| Crystal | Space group | System | Theory | Remark | Result |
|---|---|---|---|---|---|
| (0001)-oriented Mn$_{3}$Sn surface | P6$_{3}$/mmc | 4.2 Å slab | PET-OMat-S (machine-learned potential) | - | specific surface energy 1.2 J/m2 |
| (111)-oriented L12 Pt$_{3}$Fe surface | - | 4.5 Å slab | r²SCAN | not the ground state | net magnetic moment μ 1.1 μB/atom |
| (100)-oriented HInO$_{2}$ surface | Pmn2$_{1}$ | 4.9 Å slab | revPBE+D3(BJ) | - | electron affinity 4.2 eV |
| GaAl$_{2}$ | P-3m1 | Ge incorporated on the Ga sublattice (Ge$_{\mathrm{Ga}}$), substitution level 1/9 | PET-MAD-S 1.6 (machine-learned potential) | - | substitutional energy 0.4 eV |
| B$_{3}$N$_{2}$P | P3m1 | - | MACE-MPA-0 (machine-learned potential) | - | bulk modulus 260 GPa |
| monoclinic indium monoselenide | - | two-dimensional structure, N = 4 layers | PBE+D3 | - | ionization energy 5.4 eV |
| PbGe$_{3}$Se$_{4}$ | - | two-dimensional structure | GGA-PBE | - | mean nearest-neighbor separation 2.589 Å; distance between the outermost atomic planes 2.795 Å; a-axis length 8.817 Å; cell length b 16.22 Å; mean bond length at the Ge site for 3-fold coordination 2.629 Å; mean bond length at the Pb site for 3-fold coordination 2.875 Å |
| VSiC$_{2}$ | P6$_{3}$mc | neutral antisite Si on the C sublattice (Si$_{\mathrm{C}}$) (next to 3 Si and 1 V), supercell size: 32 atoms, reference: pure elements | LDA | doubtful: it includes the strain energy of another functional's geometry | E$_{f}$ 2.1 eV |